{"compound": "ScMgNi", "space_group": "Cmcm", "method": "r2SCAN meta-GGA", "D(EF) [per eV per atom]": 0.63}
{"compound": "Sc4PTe2Se", "space_group": "P2/m", "method": "r2SCAN meta-GGA", "D(EF) [per eV per atom]": 0.49}
{"compound": "naldrettite (Pd2Sb)", "method": "r2SCAN meta-GGA", "D(EF) [per eV per atom]": 0.24}
{"compound": "DyOsB2", "space_group": "Pnma", "method": "r2SCAN meta-GGA", "D(EF) [per eV per atom]": 0.37}
{"compound": "Mg3Pd3Zn2", "space_group": "Immm", "method": "r2SCAN meta-GGA", "D(EF) [per eV per atom]": 0.24}
{"compound": "Y4CO2N", "space_group": "I4/mmm", "method": "r2SCAN meta-GGA", "D(EF) [per eV per atom]": 0.17}
{"compound": "Hf3CuC", "space_group": "Cmcm", "method": "r2SCAN meta-GGA", "D(EF) [per eV per atom]": 0.39}
{"compound": "Sr3Pt8Sn", "space_group": "R3m", "method": "r2SCAN meta-GGA", "D(EF) [per eV per atom]": 0.54}
{"compound": "Ca2Zr2BiSb", "space_group": "P4mm", "method": "r²SCAN+rVV10", "D(EF) [per eV per atom]": 0.27}
{"compound": "La4SnAs2", "space_group": "I-42d", "method": "r²SCAN+rVV10", "D(EF) [per eV per atom]": 0.90}
{"compound": "Ti8AlC4", "space_group": "I4/m", "method": "r2SCAN meta-GGA", "D(EF) [per eV per atom]": 0.59}
{"compound": "ZrNiAl-type LaPdSn", "method": "r2SCAN meta-GGA", "D(EF) [per eV per atom]": 0.24}